Calculated properties

- bare β-Ga2O3(010), band of the Si-O stretch of O bonded to two Ga and Si (one mode per cell) at the reacting site after the step SiMe3(NMe2) → SiMe3* + NMe2*, 1.4 nm² cell: rev-vdW-DF2 (remark: not checked against measurements; the product may have lower forms) infrared intensity (per cell, field normal to the surface) 28 km/mol
- A-lanthana, vanadium dopant on a lanthanum site, charge 0, spin 1, about C3v symmetry, nucleus: La with 7 O at 2.36 to 2.75 Å, 3.93 Å from the atom with the most spin, mean of 6 alike: HSE06 (remark: hardly checked against measurements for such a metal; the isotropic part lacks core polarization) principal ¹³⁹La hyperfine value (smallest in size) -1.43 MHz, principal ¹³⁹La hyperfine value (middle in size) -1.66 MHz, principal ¹³⁹La hyperfine value (largest in size) -2.19 MHz
- amorphous In-Zn oxide (In:Zn = 1:1), 13 non-hydroxyl O atoms (those within 4 Å of the defect) at interstitial H (charge +1; as a hydroxyl; nearest metals In at 2.6 Å, In at 2.7 Å, In at 2.8 Å, Zn at 3.0 Å and In at 3.1 Å): r²SCAN (remark: not checked against measurements; a learned potential made the glass; without the cell's charged background, about 0.2 eV higher per unit of positive charge) mean initial-state O 1s binding-energy shift (relative to the same atoms without the defect) 0.12 eV
- Si at the fcc Al Σ13 (510)[001] symmetric tilt boundary, solute coverage of one atom per 1.22 nm²: r²SCAN (remark: only its sign was checked against measurements) Rice-Wang change in the work of separation per solute atom (negative if embrittling) (solute at its most stable site on either fracture surface) -0.10 eV, change in the work of separation per area (solute at its most stable site on either fracture surface) -0.01 J/m²
- SiMe3(NMe2) adsorbed on fluorinated α-Al2O3(1-102), with 8.2 terminal F and 8.2 bridging F per nm², coverage 0.82 per nm², intact: r²SCAN+rVV10 (remark: not checked against measurements; the surface is metastable, as it has a lower form; a bond of the surface opens) adsorption energy (negative if bound) -2.27 eV
- S at the coincidence-site interface formed by Mo(110) and wurtzite-type AlN(000-1) with N termination, 1 solute per 0.84 nm², 6:5 surface unit cell match, twist angle 19.5°, AlN strain 1.4% and -0.6%: r²SCAN (remark: this method missed its lab check; an idealized interface, with no sites tried inside the AlN) Rice-Wang change in the work of separation per solute atom (negative if embrittling) (solute on the Mo fracture surface) -2.16 eV, change in the work of separation per area (solute on the Mo fracture surface) -0.41 J/m²
- added hydrogen atom in amorphous Ta75Si25, single cell, highest saddle point on the lowest-barrier percolation path, Ta neighbors at 1.85, 1.89 and 1.91 Å: r²SCAN (remark: a learned potential made the glass) imaginary vibrational frequency of H in the fixed host (lowest of three modes) 850 cm⁻¹, vibrational frequency of H in the fixed host (middle of three modes) 1320 cm⁻¹, vibrational frequency of H in the fixed host (highest of three modes) 1908 cm⁻¹
- TiN(111) with NH adsorbed at 100% of the lattice positions that the next N atoms would occupy, C atom (bonded to 2 C and O) of intact adsorbed hexafluoroacetylacetone (enol), adsorbed at an areal density of 1.08/nm²: r²SCAN on r²SCAN+rVV10 geometries (remark: an idealized termination; a bond of the surface opens) Bader charge of C (ground state) 0.44 e, Bader charge of C (with the core hole, counting its charge) -0.59 e, adsorbate's gain of Bader electrons with the core hole (which overstates the charge transfer) 0.67
- gas-phase reaction Ir(C5Me5)(C2H4)2 → Ir(C2H4)2 + C5Me5: a collision-limit estimate on CCSD(T)//PBE0-D3(BJ) (remark: not checked against measurements) log10 of an upper bound on the high-pressure rate constant in s⁻¹ (200 °C) -21.8, log10 of an upper bound on the high-pressure rate constant in s⁻¹ (300 °C) -14.5, log10 of an upper bound on the high-pressure rate constant in s⁻¹ (400 °C) -9.3
- m-hafnia, complex of a strontium dopant on a hafnium site and lithium in an interstitial position, charge 0, spin 1/2, about C1 symmetry, nucleus: Hf with 7 O at 1.96 to 2.26 Å, 2.26 Å from the atom with the most spin: DD-PBE0 on HSE06 geometries (remark: this charge is never the stable one; the isotropic part lacks core polarization) isotropic ¹⁷⁷Hf hyperfine coupling a -18.8 MHz, axial ¹⁷⁷Hf hyperfine coupling b (A∥ = a + 2b) -0.85 MHz
- interstitial H in amorphous In-Mg-O with an In/Mg atomic ratio of 5/1: r²SCAN (remark: a learned potential made the glass; not checked against measurements; the RPA puts such levels lower in energy; some of its traps are shallow in r2SCAN, and may ionise in a larger cell) standard deviation over samples of the transition level (+1/-1, between each charge's most stable site) 0.11 eV
- amorphous In-Ga-Zn oxide (In:Ga:Zn = 2:1:2), O atom (bonded to 1 In and 2 Ga; 3.01 Å from the defect) at interstitial H (charge -1; as a hydroxyl; nearest metals Zn at 2.3 Å, Zn at 2.4 Å, In at 2.4 Å, Zn at 2.5 Å and Ga at 3.3 Å): r²SCAN (remark: such values missed their lab check; a learned potential made the glass; it may ionize in a larger cell; metals trap two of the electrons, and in HSE06 such forms are almost never as stable as charge +1) quadrupole coupling C_Q of ¹⁷O 5.33 MHz, field-gradient asymmetry η 0.38
- CH3 adsorbed on (211)-oriented iridium after prior adsorption of 1.6 C₅H₅ groups per nm², 1.82 nm² of surface per periodic cell: optB88-vdW//rev-vdW-DF2 (remark: the same calculation in rev-vdW-DF2 missed its lab check on clean surfaces) adsorption energy (negative if bound) -2.49 eV
- HZO (HfZrO4) (Pc), complex of a tungsten dopant on a hafnium site and hydrogen in an interstitial position, total spin moment of 2 μB in the +1 charge state and 1 μB in the 0 charge state, with a metastable structure in the 0 charge state: HSE06 (remark: the host also self-traps holes; such energies were too low in their lab check) vertical emission energy if radiative (hole capture at charge 0) 3.78 eV
- the reaction SiHCl3* → SiCl3* + H* on Si-terminated tetragonal WSi2(112) precovered with 12.9 O per nm², 1.24 nm² cell: rev-vdW-DF2 (remark: this method missed its lab check on clean surfaces' barriers; the surface itself rearranges; may include a further rebuilding of the surface) activation barrier from the adsorbed reactant 1.21 eV, reverse activation barrier from the separately adsorbed products 1.56 eV, energy of the transition state relative to the gas-phase reactant 0.71 eV, energy of the transition state less that on the clean surface, both relative to the gas 0.65 eV
- GaN(0001) with every outermost Ga singly capped (NH2:NH3 = 3:1), following NH2 → Br ligand exchange at 2.9 nm⁻², simulation cell with a 1.05 nm² cross-section parallel to the surface: rev-vdW-DF2//r²SCAN+rVV10 (remark: a rebuilt layer, which a real surface needn't reach; the polar slab has an unscreened field) shift of the vacuum level from the unmodified surface (against the potential deep in the slab) 1.16 eV
- a-InGaZnO (In:Ga:Zn = 3:1:1), nearest metal to an H on metal at an O vacancy holding two H (charge +2): LAK on r²SCAN geometries (remark: such values missed their lab check, which had only other elements; a learned potential made the glass) size of the quadrupole coupling C_Q of ¹¹⁵In (mean over 4 sites where that is In) 180 MHz, size of the quadrupole coupling C_Q of ¹¹⁵In (lowest of 4 sites where that is In) 82 MHz, size of the quadrupole coupling C_Q of ¹¹⁵In (highest of 4 sites where that is In) 315 MHz, scatter (1σ) of the size of the quadrupole coupling C_Q of ¹¹⁵In (over 4 sites where that is In) 100 MHz
- Si3H8 adsorbed on an IrSi(011) slab (axes b < a < c), Si-terminated and precovered with 8.9 Cl per nm², 1.57 nm² of surface per periodic cell: rev-vdW-DF2 net Bader charge on the adsorbate 0.03 e, work function change on adsorption 0.00 eV, highest harmonic wavenumber of the adsorbate 2165 cm-1
- amorphous indium zinc oxide with an atomic In:Zn ratio of 2:1, In atom (bonded to 6 O; 3.01 Å from the defect) at an O vacancy with one H 3.1 Å away (charge -1; as H on metal; the missing O was bonded to 3 In; the metals nearest to the vacant site are In at 1.5 Å, In at 2.1 Å, In at 2.4 Å, Zn at 2.4 Å and In at 3.6 Å): r²SCAN (remark: not checked against measurements; a learned potential made the glass; it may ionize in a larger cell; metals trap two of the electrons, and in HSE06 such forms are almost never as stable as charge +1; includes a lasting rearrangement of the glass; without the cell's charged background, about 0.2 eV higher per unit of positive charge; with the core hole its sign may differ) initial-state In 1s binding-energy shift (relative to its element's mean in the defect-free film) -0.28 eV, initial-state In 1s binding-energy shift (relative to the same atom without the defect) -0.10 eV
- SiO2 on Si0.75Ge0.25(001) strained to Si, Si dangling bond (backed by two Si and one Ge, a centre of the Pb family) near the interface, 0.9 Å into the Si0.75Ge0.25 from interface 1, total charge 0, reaction: Si-F + H2O → Si-OH + HF: RPBE (remark: one path at one site in one model; the reactants have a lower arrangement; not checked against measurements) energy of the initial state relative to the neutral passivated site alone and H2O in the gas 0.68 eV
- the gas-phase dissociative electron attachment e⁻ + CrO2H(NMe2) → CrO2H + NMe2⁻: PBE0-D3(BJ)//ωB97X-D3(BJ) (remark: not checked against measurements; the double hybrid and the other functionals disagree) thermochemical threshold energy at 0 K 2.73 eV
- low quartz (silica), complex of a hafnium dopant on a silicon site and a zirconium dopant on a silicon site, +1 charge state, S = 1/2, symmetry close to C1: HSE06 net spin on all the Hf atoms 0.00 electrons, net spin on all the O atoms 1.02 electrons, net spin on all the Si atoms 0.00 electrons, net spin on all the Zr atoms -0.02 electrons
- bare Ag(111), ordered monolayer of the carboxylic acid C13H10O2 (R-COOH → RCOO* + ½ H2, R = biphenyl-4-yl), 3.97 molecules per nm², 2 per cell: r²SCAN+rVV10 on rev-vdW-DF2 geometries (remark: this kind of calculation missed its lab check; such changes were mostly too negative) change in work function on coating -0.67 eV
- reaction Ti(cyclo[CCHCHCHCHCH])(C6H6)* → Ti(C6H6)* + cyclo[CCHCHCHCHCH]* on Si/Ti-terminated C54-TiSi2(131) (axes a < b < c): RPBE//rev-vdW-DF2 (remark: this method puts whole depositions too far uphill) reaction energy (each species adsorbed separately) -0.13 eV
- a-InGaZnO (In:Ga:Zn = 1:2:1), Ga atom (bonded to 4 O; to 5 O without the defect; 2.28 Å from the defect) at an O vacancy (charge 0; the missing O was bonded to 2 Ga and 1 Zn; nearest metals Zn at 1.6 Å, Ga at 1.7 Å, Ga at 2.3 Å, Ga at 2.8 Å and Zn at 3.7 Å): HSE06 on r²SCAN geometries (remark: such values missed their lab check; a learned potential made the glass) quadrupole coupling C_Q of ⁷¹Ga 22.5 MHz
- zircon-type hafnium silicate, complex of a fluorine dopant on an oxygen site and a phosphorus dopant on a silicon site, charge +1, spin 1/2, about Cs symmetry, nucleus: O with 1 P at 1.54 Å and 2 Hf at 2.20 to 2.41 Å, 1.54 Å from the atom with the most spin, mean of 2 alike: PBEsol on HSE06 geometries (remark: this charge is never the stable one) isotropic ¹⁷O hyperfine coupling a -34.0 MHz, axial ¹⁷O hyperfine coupling b (A∥ = a + 2b) -15.2 MHz, quadrupole coupling eQVzz/h of ¹⁷O -4.88 MHz, net spin on the atom (in its Voronoi cell) 0.089 electrons
- hydroxylated wurtzite ZnO(0001), with 5.6 bridging OH per nm², ordered monolayer of the aminosilane C14H16F17NSi (O-H* + R-SiMe2(NMe2) → O-SiMe2R* + HNMe2, R = 1H,1H,2H,2H-perfluorodecyl), 2-molecule cell, 2.22 molecules/nm²: rev-vdW-DF2 (remark: this kind of calculation missed its lab check; the polar slab has an unscreened field) monolayer thickness (from the uncoated surface's top atom to the molecules', not counting H) 11.1 Å
- w-aluminum nitride, complex of a beryllium dopant on an aluminum site and a scandium dopant on an aluminum site, charge 0, spin 1/2, about C1 symmetry, nucleus: Al with 4 N at 1.87 to 1.90 Å, 1.88 Å from the atom with the most spin, the lower in isotropic coupling's size of 2 such: DD-PBE0 on HSE06 geometries (remark: the isotropic part lacks core polarization) isotropic ²⁷Al hyperfine coupling a -27.4 MHz, axial ²⁷Al hyperfine coupling b (A∥ = a + 2b) 1.08 MHz
- zinc-blende GaAs (F-43m), Sn on Ga's site next to a vacancy of As, charge +1, spin 1/2, about Cs symmetry, nucleus: Ga with 4 As at 2.45 to 2.46 Å, 4.13 Å from the atom with the most spin, mean of 2 alike: HSE06 (remark: this charge is never the stable one; the isotropic part lacks core polarization) principal ⁶⁹Ga hyperfine value (smallest in size) 109 MHz, principal ⁶⁹Ga hyperfine value (middle in size) 111 MHz, principal ⁶⁹Ga hyperfine value (largest in size) 128 MHz
- Si on C's site near the interface of nitrided SiO2 on the polar faces of 4H-SiC, 0.7 Å into the 4H-SiC from interface 1, the Si face, (0001), of 4H-SiC against nitrided SiO2, at a site bonded to 4 Si: TASK (remark: one site in one model; includes a wider rearrangement of the stack; the same calculation in HSE06 missed its lab check) transition level above valence band of 4H-SiC (+1/0) 1.10 eV
- Sc-Al compound ScAl (Pm-3m), vacancy-assisted lithium migration, occupying the Al lattice site, associated with a missing Al atom: optB86b-vdW on r²SCAN geometries (remark: not checked against measurements; the whole cell distorts, so it may depend on the cell's size; an upper bound; activation energies built on it missed their lab check) migration barrier (in all three dimensions) 2.63 eV, top of the highest hop in which the guest moves (above the lowest guest-vacancy pair) 1.80 eV
- MgZn7Se8 (magnesium zinc selenide) (F-43m), gold dopant on a magnesium site, chemically ordered alloy: r²SCAN with HSE06 band edges (remark: this method missed its lab check) highest stable charge 1 e, lowest stable charge -1 e